Task: estimate the DFT (PBEsol) result for Hf0.5Zr0.5O2 (Pca2₁) doped with Ce at 6.25% of the cation sublattice ((001) epitaxial film, biaxial strain of -2%, alloy modelled by one Hf15Zr15Ce2O64 SQS, spatially uniform switching via a tetragonal structure) (remark: not checked against measurements).
Answer: switching barrier 45.9 meV per formula unit, energy of the reversed state relative to the start, with the dopants left in place 2.6 meV per formula unit and spontaneous polarization (half the charge switched along c) 57.4 μC/cm²

Q: What does r2SCAN meta-GGA give for wurtzite Al0.67Sc0.33N with Ga on 16.7% of the cation sites ((0001) film at +2% biaxial strain, one quasi-random Al24Sc16Ga8N48 cell, lowest unconstrained path found for polarization reversal in 48 formula units) (remark: not checked against measurements)?
A: The switching barrier is 61.3 meV per formula unit.

Task: estimate the DFT-LDA result for o-HfO2 (Pca2₁, polar) ((111) layer, -1% biaxial strain, lowest polarization-inversion path found with no constraint on the path, 32 formula units) (remark: not checked against measurements).
Answer: switching barrier 41.7 meV per formula unit

Q: What does r2SCAN meta-GGA give for polar orthorhombic HfO2 containing Sn on 6.25% of cation sites and uncompensated V_O on 1.56% of O sites (zero stress, one Hf30Sn2O63 SQS supercell, best unconstrained minimum-energy path found for switching 32 f.u.) (remark: not checked against measurements; the path passes a structure below both polar states; the saddle is unconfirmed; a path that begins at a vacancy wasn't tried)?
A: The switching barrier is 70.2 meV per formula unit.